Relaxed structures from a DFT study of Sc on Ga's site at the threading mixed (a+c) dislocation in GaN (P63mc)

They can include metastable forms and reference structures, such as a clean host or a free molecule. Learned potentials proposed many of the starting structures, and made any amorphous part.

The defect in the dipole's cell (Ga335N336Sc, charge +1, net moment 1 μB), relaxed in r2SCAN:
672
Lattice="19.2073 -19.3712 2.4399 18.9034 19.3712 -3.2153 0 0 10.3674" pbc="T T T"
N 21.716 9.214 -1.775
N 16.979 11.977 -1.843
N 23.344 11.997 -1.794
N 15.545 14.819 -1.769
N 20.183 11.979 -1.749
N 18.757 14.76 -1.642
N 21.935 14.762 -1.631
Ga 28.034 7.465 -1.525
Ga 13.698 10.125 -1.509
Ga 15.303 7.272 -1.363
Ga 26.449 10.173 -1.381
N 20.638 17.535 -1.424
N 17.47 17.562 -1.431
Ga 16.908 10.102 -1.254
Ga 15.373 12.924 -1.277
Ga 24.909 7.432 -1.211
Ga 23.302 10.162 -1.182
Ga 24.943 12.921 -1.188
Ga 26.612 4.726 -1.146
Ga 18.551 7.342 -1.133
Ga 21.757 7.39 -1.087
Ga 20.122 10.129 -1.141
Ga 18.593 12.891 -1.111
Ga 21.784 12.907 -1.084
Ga 17.189 15.687 -0.976
Ga 20.332 4.612 -0.914
Ga 23.502 4.656 -0.947
Ga 20.378 15.671 -0.927
Ga 28.608 2.092 -0.807
Ga 25.444 1.935 -0.707
Ga 19.093 18.447 -0.706
Ga 35.338 0.964 -0.634
Ga 32.182 1.245 -0.63
Ga 19.139 1.822 -0.624
Ga 22.295 1.871 -0.639
Ga 27.322 -0.772 -0.399
N 32.598 4.819 -0.412
Ga 24.201 -0.879 -0.333
N 7.079 4.641 -0.271
Ga 12.851 0.537 -0.124
Ga 34.172 3.778 -0.132
N 10.356 4.573 -0.099
Ga 26.228 -3.636 0.017
Ga 9.883 0.842 0.035
Ga 6.733 0.914 0.043
N 8.862 7.393 -0.045
Ga 3.569 0.92 0.054
N 10.526 10.196 0.132
N 29.526 4.835 0.234
N 12.122 7.316 0.243
N 31.544 -4.479 0.294
Ga 16.794 -3.799 0.313
Sc 29.719 -3.361 0.309
Ga 5.443 3.696 0.269
Ga 8.654 3.663 0.34
Ga 28.036 -6.34 0.376
N 13.726 4.399 0.42
N 27.968 7.489 0.416
Ga 7.209 6.467 0.466
N 13.729 10.162 0.461
Ga 11.929 3.571 0.568
Ga 31.191 4.212 0.633
N 15.333 7.273 0.609
N 26.401 10.194 0.563
N 12.206 -4.767 0.719
Ga 10.427 6.408 0.658
N 24.888 7.424 0.734
N 16.922 10.115 0.711
N 15.379 12.953 0.687
Ga 15.401 -6.584 0.826
Ga 31.33 -6.372 0.836
N 26.587 4.697 0.796
N 18.568 7.326 0.83
N 20.117 10.134 0.816
N 23.278 10.171 0.768
N 18.577 12.913 0.848
N 24.894 12.953 0.761
N 10.645 -7.43 0.873
N 17.129 4.499 0.932
Ga 29.593 6.644 0.862
N 21.759 7.376 0.867
Ga 12.083 9.193 0.898
N 21.752 12.93 0.869
N 33.513 -1.688 1.012
N 20.362 4.579 1.046
N 23.522 4.624 1.004
Ga 13.675 6.28 1.036
Ga 28.013 9.293 1.048
N 17.131 15.718 0.984
N 20.327 15.704 1.028
N 30.417 -1.303 1.127
Ga 13.705 12.036 1.122
N 7.553 -7.38 1.228
Ga 13.848 -4.058 1.179
N 28.718 2.013 1.154
Ga 15.285 9.16 1.213
N 19.037 18.489 1.248
Ga 12.279 -6.578 1.325
N 9.228 -4.661 1.261
Ga 33.178 -3.582 1.29
N 35.344 1.008 1.323
N 32.153 1.242 1.323
N 19.171 1.778 1.335
N 22.34 1.834 1.319
N 25.519 1.876 1.251
Ga 26.495 6.544 1.299
Ga 24.877 9.257 1.333
N 16.012 1.635 1.353
Ga 28.178 3.845 1.377
Ga 16.956 6.392 1.413
Ga 18.517 9.193 1.415
Ga 16.944 11.972 1.375
Ga 23.343 11.996 1.44
Ga 15.449 14.784 1.433
Ga 10.693 -9.23 1.486
N 6.165 -4.603 1.494
Ga 20.191 6.448 1.55
Ga 23.368 6.483 1.512
Ga 21.719 9.226 1.456
Ga 20.165 11.975 1.478
N 11.203 -1.982 1.561
N 24.25 -0.922 1.622
N 27.418 -0.867 1.575
Ga 15.598 3.508 1.586
Ga 18.71 14.74 1.578
Ga 21.908 14.748 1.599
N 8.06 -1.846 1.683
N 14.764 -1.366 1.703
N 17.905 -1.059 1.721
N 21.084 -0.965 1.659
Ga 35.147 -0.879 1.747
Ga 18.808 3.649 1.744
Ga 25.131 3.736 1.667
Ga 9.166 -6.498 1.772
Ga 10.833 -3.819 1.844
N 4.9 -1.829 1.762
Ga 32.032 -0.677 1.832
N 12.834 0.57 1.805
Ga 21.994 3.698 1.762
N 34.117 3.819 1.801
Ga 17.424 17.528 1.79
Ga 20.603 17.512 1.802
N 23.038 -3.71 1.945
N 19.877 -3.75 2.018
N 26.26 -3.681 1.989
N 3.592 0.944 2.01
N 6.757 0.943 1.998
N 9.897 0.885 1.986
Ga 23.977 0.953 2.032
Ga 27.193 1.036 1.956
N 23.067 -14.725 2.127
Ga 7.771 -3.704 2.131
Ga 17.67 0.828 2.103
Ga 20.808 0.91 2.073
Ga 30.482 1.907 2.112
Ga 33.827 1.955 2.106
N 19.896 -14.724 2.189
N 21.626 -6.487 2.19
N 24.82 -6.46 2.181
N 16.774 -3.883 2.25
Ga 14.655 0.576 2.25
N 5.467 3.722 2.227
N 21.628 -11.981 2.271
N 24.826 -11.971 2.261
N 23.27 -9.225 2.268
N 26.486 -9.208 2.338
N 28.053 -6.438 2.348
Ga 4.639 -3.688 2.256
Ga 25.883 -1.794 2.348
N 8.684 3.701 2.303
N 16.78 -14.661 2.376
N 18.474 -11.971 2.425
N 20.094 -9.248 2.357
N 18.477 -6.538 2.368
N 29.58 -3.715 2.359
Ga 19.555 -1.884 2.436
Ga 22.716 -1.838 2.378
Ga 29.035 -1.744 2.379
Ga 12.88 -1.399 2.405
Ga 9.707 -1.001 2.386
N 31.044 3.792 2.45
N 7.232 6.491 2.426
Ga 19.609 -18.453 2.526
Ga 16.392 -2.036 2.53
Ga 3.353 -0.922 2.493
Ga 6.524 -0.928 2.453
N 11.961 3.598 2.527
N 16.942 -9.252 2.61
N 10.463 6.431 2.625
Ga 21.475 -15.685 2.725
N 15.346 -11.923 2.734
Ga 21.493 -4.622 2.688
Ga 24.67 -4.582 2.668
Ga 11.564 1.699 2.719
Ga 2.043 1.846 2.735
Ga 8.385 1.819 2.731
Ga 5.212 1.852 2.716
Ga 18.338 -15.68 2.832
Ga 23.238 -7.37 2.849
N 15.343 -6.558 2.764
N 31.349 -6.331 2.792
Ga 27.914 -4.56 2.824
N 29.542 6.555 2.8
Ga 20.063 -12.921 2.939
Ga 23.222 -12.909 2.858
Ga 21.697 -10.154 2.94
Ga 24.872 -10.13 2.923
Ga 20.09 -7.41 2.949
Ga 26.434 -7.343 2.918
Ga 18.391 -4.683 2.854
Ga 32.689 4.671 2.852
N 12.115 9.197 2.871
N 13.79 -9.235 2.999
N 13.729 -3.778 2.997
Ga 7.099 4.615 2.951
N 13.733 6.296 3.014
N 27.969 9.254 2.988
Ga 18.554 -10.163 3.112
Ga 28.082 -10.12 3.06
Ga 10.359 4.53 3.113
N 13.715 12.069 3.095
Ga 16.941 -12.887 3.166
N 12.206 -11.885 3.184
Ga 16.972 -7.436 3.228
Ga 29.673 -7.295 3.187
N 33.085 -3.564 3.25
N 26.446 6.496 3.242
Ga 8.85 7.38 3.172
N 15.31 9.168 3.184
N 12.216 -6.523 3.265
Ga 15.32 -4.719 3.323
N 28.093 3.752 3.32
N 24.852 9.238 3.279
Ga 10.488 10.194 3.347
N 16.959 11.991 3.342
Ga 15.42 -10.13 3.435
N 10.636 -9.2 3.428
Ga 31.28 -4.428 3.383
N 16.979 6.376 3.378
N 18.528 9.192 3.376
N 21.713 9.216 3.408
N 20.175 11.984 3.435
N 23.341 11.998 3.39
N 15.472 14.838 3.405
N 15.537 3.518 3.526
Ga 29.664 4.785 3.503
N 20.18 6.426 3.506
N 23.336 6.452 3.462
Ga 12.079 7.293 3.452
N 18.734 14.765 3.539
Ga 13.848 -12.765 3.575
N 25.063 3.69 3.611
N 21.927 14.763 3.552
Ga 13.842 -7.438 3.661
N 9.105 -6.458 3.715
N 35.09 -0.829 3.7
N 18.766 3.619 3.702
N 21.943 3.657 3.715
Ga 13.758 4.413 3.653
Ga 28.032 7.467 3.662
Ga 13.68 10.154 3.659
N 17.448 17.568 3.749
N 10.737 -3.737 3.78
N 32.042 -0.588 3.771
Ga 15.297 7.282 3.817
Ga 26.448 10.173 3.803
N 20.63 17.536 3.758
Ga 12.267 -10.091 3.854
N 27.074 0.997 3.907
N 30.292 1.393 3.941
Ga 16.899 10.111 3.927
Ga 15.347 12.941 3.902
Ga 12.352 -4.722 3.965
N 20.748 0.86 4.026
N 23.899 0.902 3.987
Ga 26.606 4.729 4.039
Ga 18.548 7.346 4.05
Ga 24.907 7.433 3.973
Ga 20.119 10.132 4.042
Ga 23.3 10.163 4.002
Ga 24.941 12.921 3.996
Ga 10.71 -7.407 4.118
N 7.701 -3.655 4.077
N 17.619 0.787 4.052
N 33.833 2.074 4.054
Ga 17.081 4.55 4.144
Ga 21.755 7.391 4.096
Ga 18.583 12.895 4.072
Ga 21.78 12.908 4.099
N 4.58 -3.649 4.207
Ga 33.437 -1.75 4.201
N 14.616 0.547 4.183
Ga 23.5 4.655 4.235
Ga 17.165 15.695 4.196
N 22.653 -1.891 4.331
N 25.806 -1.845 4.301
N 28.933 -1.718 4.295
N 12.825 -1.327 4.341
N 9.647 -0.949 4.345
Ga 20.33 4.613 4.269
Ga 20.369 15.672 4.254
N 19.499 -1.941 4.39
N 3.295 -0.881 4.447
N 6.462 -0.881 4.409
Ga 28.569 2.101 4.379
N 19.625 -18.424 4.482
Ga 7.576 -7.376 4.469
Ga 9.256 -4.685 4.505
N 16.387 -2.116 4.48
Ga 35.336 0.961 4.549
Ga 22.292 1.869 4.544
Ga 25.439 1.929 4.467
Ga 19.086 18.449 4.476
N 21.436 -4.666 4.64
N 24.627 -4.619 4.628
Ga 30.295 -0.478 4.638
Ga 32.223 1.226 4.566
Ga 15.986 1.71 4.575
Ga 19.137 1.822 4.558
N 21.488 -15.662 4.679
Ga 6.155 -4.617 4.73
N 11.5 1.783 4.677
N 1.992 1.887 4.688
N 5.166 1.893 4.67
N 8.344 1.868 4.687
N 18.332 -15.653 4.782
N 23.23 -12.891 4.812
N 23.219 -7.387 4.805
N 18.311 -4.744 4.799
N 27.872 -4.55 4.79
Ga 11.149 -2.07 4.795
Ga 24.197 -0.883 4.847
Ga 27.294 -0.764 4.794
N 32.555 4.767 4.78
N 20.05 -12.907 4.888
N 21.682 -10.153 4.891
N 24.881 -10.121 4.882
N 20.044 -7.434 4.896
N 26.448 -7.341 4.886
Ga 8.027 -1.879 4.91
Ga 14.734 -1.285 4.94
Ga 17.879 -0.997 4.943
Ga 21.047 -0.926 4.885
N 7.079 4.644 4.913
N 28.11 -10.11 5.027
Ga 4.868 -1.851 4.99
N 16.898 -12.88 5.108
N 18.514 -10.17 5.057
Ga 12.85 0.537 5.059
Ga 34.163 3.769 5.056
N 10.354 4.575 5.084
N 8.864 7.402 5.14
Ga 18.087 -17.516 5.24
N 16.9 -7.474 5.171
N 29.711 -7.282 5.165
Ga 22.996 -3.677 5.171
Ga 26.178 -3.625 5.213
Ga 9.882 0.842 5.219
Ga 3.567 0.92 5.238
Ga 6.731 0.914 5.227
N 15.201 -4.813 5.26
Ga 19.857 -3.712 5.251
N 10.533 10.219 5.32
Ga 19.947 -14.76 5.424
Ga 23.103 -14.752 5.357
N 15.355 -10.168 5.377
Ga 21.621 -6.464 5.422
Ga 24.797 -6.43 5.408
N 31.255 -4.36 5.389
Ga 29.398 -3.488 5.37
N 29.549 4.813 5.433
N 12.12 7.319 5.426
N 13.754 -12.863 5.515
Ga 21.657 -11.993 5.504
Ga 24.837 -11.977 5.488
Ga 23.274 -9.216 5.497
Ga 16.792 -3.8 5.497
Ga 5.443 3.697 5.453
Ga 8.653 3.664 5.524
Ga 16.843 -14.729 5.612
Ga 20.117 -9.243 5.594
Ga 26.473 -9.191 5.562
N 13.767 -7.478 5.601
Ga 18.495 -6.512 5.609
Ga 28.014 -6.375 5.582
N 13.723 4.4 5.601
Ga 7.21 6.472 5.65
N 27.976 7.481 5.6
N 13.738 10.148 5.633
Ga 18.519 -11.996 5.664
N 26.405 10.191 5.747
N 12.205 -10.133 5.793
Ga 11.927 3.571 5.752
Ga 10.427 6.41 5.842
N 15.334 7.268 5.79
Ga 16.984 -9.27 5.853
N 12.205 -4.768 5.903
Ga 31.18 4.085 5.879
N 24.887 7.426 5.918
N 16.925 10.111 5.893
N 15.397 12.955 5.875
N 24.897 12.951 5.944
Ga 15.398 -11.978 5.981
Ga 15.4 -6.586 6.01
Ga 31.272 -6.282 5.955
N 26.584 4.704 5.98
Ga 29.603 6.626 6.049
N 18.567 7.325 6.012
N 21.757 7.378 6.05
N 20.119 10.133 5.998
N 23.279 10.171 5.951
N 18.586 12.913 6.031
N 10.645 -7.431 6.057
N 17.127 4.498 6.114
Ga 12.084 9.194 6.083
N 21.757 12.93 6.052
Ga 13.846 -9.265 6.243
N 33.462 -1.661 6.169
N 20.358 4.58 6.229
N 23.512 4.632 6.185
Ga 13.675 6.279 6.22
Ga 28.017 9.287 6.231
N 17.183 15.727 6.158
N 20.344 15.706 6.21
N 28.637 2.033 6.318
Ga 13.752 11.983 6.31
Ga 12.274 -11.923 6.427
N 7.552 -7.38 6.412
N 9.227 -4.661 6.445
Ga 13.848 -4.058 6.363
N 25.474 1.901 6.424
Ga 15.294 9.147 6.397
N 19.052 18.493 6.429
Ga 12.278 -6.578 6.509
Ga 33.118 -3.534 6.454
N 30.29 -0.467 6.547
N 35.349 1.023 6.511
N 32.241 1.349 6.491
N 16.009 1.635 6.537
N 19.165 1.778 6.517
N 22.324 1.838 6.501
Ga 26.496 6.548 6.483
Ga 24.879 9.258 6.517
Ga 28.178 3.857 6.571
Ga 16.957 6.389 6.597
Ga 18.52 9.19 6.599
Ga 21.72 9.226 6.639
Ga 16.962 11.963 6.56
Ga 23.346 11.995 6.624
Ga 15.556 14.781 6.634
Ga 10.693 -9.231 6.671
N 6.162 -4.603 6.677
N 11.201 -1.982 6.745
N 27.288 -0.776 6.721
Ga 20.19 6.448 6.733
Ga 23.366 6.488 6.696
Ga 20.171 11.972 6.662
N 21.072 -0.964 6.841
N 24.22 -0.912 6.802
Ga 15.598 3.507 6.771
Ga 25.119 3.753 6.85
Ga 18.742 14.739 6.765
Ga 21.919 14.747 6.783
N 4.896 -1.829 6.945
N 8.058 -1.846 6.867
N 14.762 -1.368 6.886
N 17.9 -1.059 6.904
Ga 35.137 -0.863 6.926
Ga 18.806 3.649 6.927
Ga 21.989 3.702 6.946
Ga 9.166 -6.498 6.956
Ga 10.832 -3.82 7.028
Ga 32.104 -0.58 7.031
N 12.832 0.569 6.989
N 34.138 3.861 6.99
Ga 17.451 17.534 6.979
Ga 20.614 17.513 6.987
N 23.023 -3.708 7.127
N 18.037 -17.466 7.193
N 19.871 -3.751 7.202
N 26.213 -3.647 7.171
N 3.592 0.944 7.193
N 6.756 0.942 7.181
N 9.897 0.885 7.17
Ga 23.954 0.961 7.216
Ga 27.12 1.092 7.15
Ga 30.364 1.518 7.178
N 23.066 -14.724 7.311
Ga 7.769 -3.704 7.315
N 29.398 -3.431 7.328
Ga 17.666 0.828 7.287
Ga 20.798 0.911 7.257
Ga 33.851 2.009 7.312
N 19.893 -14.725 7.373
N 24.829 -11.964 7.446
N 21.625 -6.488 7.374
N 24.823 -6.45 7.367
N 16.771 -3.884 7.434
Ga 4.635 -3.688 7.439
Ga 28.955 -1.514 7.378
Ga 14.654 0.575 7.434
N 5.468 3.722 7.41
N 21.628 -11.981 7.455
N 20.092 -9.25 7.541
N 23.272 -9.223 7.451
N 26.494 -9.185 7.524
N 28.076 -6.37 7.546
Ga 25.848 -1.77 7.546
N 8.684 3.701 7.487
N 16.769 -14.668 7.555
N 18.469 -11.975 7.608
N 18.475 -6.541 7.552
Ga 19.548 -1.885 7.62
Ga 22.7 -1.837 7.561
Ga 12.878 -1.399 7.588
Ga 9.706 -1.001 7.569
Ga 6.522 -0.928 7.636
N 7.234 6.491 7.61
Ga 19.607 -18.456 7.709
Ga 16.389 -2.037 7.714
Ga 3.349 -0.922 7.676
N 11.96 3.597 7.71
N 31.058 3.764 7.697
N 16.936 -9.26 7.794
N 10.463 6.43 7.808
Ga 21.473 -15.685 7.909
N 15.33 -11.942 7.92
N 15.342 -6.561 7.948
Ga 21.486 -4.623 7.873
Ga 24.656 -4.574 7.858
Ga 11.563 1.699 7.903
Ga 2.045 1.847 7.918
Ga 8.385 1.819 7.914
Ga 5.212 1.852 7.899
Ga 18.332 -15.682 8.015
Ga 23.223 -12.906 8.041
Ga 23.241 -7.368 8.034
N 31.395 -6.323 7.951
Ga 18.387 -4.686 8.038
Ga 27.906 -4.459 8.013
Ga 32.675 4.692 8.024
N 29.542 6.556 7.984
Ga 20.061 -12.921 8.122
Ga 21.698 -10.153 8.123
Ga 24.878 -10.12 8.107
Ga 20.09 -7.412 8.133
Ga 26.451 -7.313 8.107
Ga 7.099 4.615 8.134
N 12.122 9.192 8.054
Ga 28.087 -10.108 8.244
N 13.788 -9.239 8.183
N 13.729 -3.781 8.182
N 13.736 6.291 8.198
N 27.97 9.254 8.171
Ga 16.936 -12.892 8.349
Ga 18.552 -10.166 8.296
Ga 10.359 4.529 8.297
N 13.759 12.016 8.279
N 12.202 -11.891 8.365
Ga 16.97 -7.441 8.412
Ga 29.689 -7.266 8.377
N 12.216 -6.526 8.448
N 33.225 -3.534 8.418
N 26.447 6.495 8.426
Ga 8.851 7.38 8.355
N 15.323 9.15 8.368
Ga 15.319 -4.722 8.507
N 28.093 3.747 8.512
N 24.853 9.237 8.463
Ga 10.493 10.192 8.527
Ga 15.413 -10.143 8.618
N 10.638 -9.203 8.612
N 16.984 6.37 8.562
N 23.337 6.453 8.646
Ga 12.08 7.289 8.636
N 18.535 9.186 8.56
N 15.539 3.516 8.711
Ga 29.679 4.766 8.658
N 20.183 6.424 8.69
Ga 13.827 -12.802 8.756
Ga 13.842 -7.442 8.845
Ga 31.731 -4.636 8.785
N 25.063 3.695 8.796
Ga 13.759 4.41 8.837
N 9.107 -6.459 8.899
N 35.123 -0.821 8.878
N 18.768 3.617 8.886
N 21.945 3.658 8.9
Ga 12.267 -10.099 9.039
N 10.738 -3.737 8.963
N 32.111 -0.583 8.952
Ga 12.352 -4.724 9.148
N 27.078 1.022 9.114
N 30.296 1.343 9.117
N 17.621 0.787 9.236
N 20.751 0.862 9.211
N 23.903 0.908 9.173
Ga 10.711 -7.41 9.301
N 7.704 -3.656 9.261
N 28.875 -1.654 9.274
N 33.823 2.08 9.268
Ga 17.084 4.547 9.329
N 4.587 -3.649 9.39
Ga 33.494 -1.728 9.429
N 14.617 0.547 9.367
N 22.656 -1.888 9.516
N 25.808 -1.831 9.503
N 12.826 -1.328 9.524
N 9.648 -0.95 9.529
N 19.501 -1.939 9.575
N 3.302 -0.88 9.63
N 6.466 -0.881 9.592
N 19.627 -18.423 9.665
Ga 7.579 -7.379 9.653
Ga 9.258 -4.687 9.689
N 16.389 -2.115 9.664
Ga 30.324 -0.561 9.736
N 21.444 -4.662 9.825
N 24.642 -4.61 9.817
Ga 15.987 1.709 9.76
N 21.491 -15.661 9.862
Ga 6.16 -4.618 9.913
N 11.501 1.782 9.861
N 1.995 1.887 9.872
N 5.168 1.892 9.854
N 8.346 1.867 9.871
N 18.337 -15.646 9.964
N 23.233 -12.889 9.995
N 23.226 -7.383 9.988
N 18.315 -4.742 9.983
N 27.945 -4.499 9.978
Ga 11.15 -2.07 9.978
N 20.054 -12.903 10.071
N 21.686 -10.15 10.074
N 24.887 -10.117 10.064
N 20.048 -7.43 10.08
N 26.464 -7.331 10.068
Ga 8.029 -1.88 10.093
Ga 14.735 -1.285 10.124
Ga 17.881 -0.997 10.127
Ga 21.051 -0.925 10.069
N 18.519 -10.164 10.24
N 28.115 -10.108 10.209
Ga 4.873 -1.851 10.174
N 16.908 -12.865 10.291
N 29.741 -7.275 10.347
Ga 18.093 -17.51 10.423
N 16.903 -7.47 10.354
N 15.204 -4.812 10.444
Ga 19.861 -3.71 10.434
Ga 23.008 -3.674 10.355
Ga 23.105 -14.75 10.54
Ga 19.952 -14.757 10.606
N 15.359 -10.158 10.559
Ga 21.626 -6.461 10.605
Ga 24.807 -6.426 10.59
N 13.761 -12.84 10.694
Ga 21.661 -11.99 10.688
Ga 24.839 -11.975 10.671
Ga 23.278 -9.213 10.68
Ga 26.479 -9.184 10.743
Ga 16.858 -14.709 10.799
Ga 18.527 -11.988 10.847
Ga 20.122 -9.239 10.777
N 13.768 -7.476 10.784
Ga 18.498 -6.51 10.792
N 12.205 -10.13 10.978
Ga 16.988 -9.265 11.035
Ga 15.403 -11.968 11.158
Ga 13.847 -9.263 11.426
Ga 12.274 -11.922 11.608
N 18.04 -17.461 12.378
